When MoSc3Na3O8 (No. 12) is calculated with r²SCAN+U, the nearest neighbours (Mo–O) is 2.03 Å, the nearest neighbours (Sc–O) is 2.11 Å and the nearest neighbours (Na–O) is 2.42 Å. When C2H10ClFeN6O3S2 (No. 2) is calculated with r²SCAN+rVV10, the volume is 12 Å³/atom.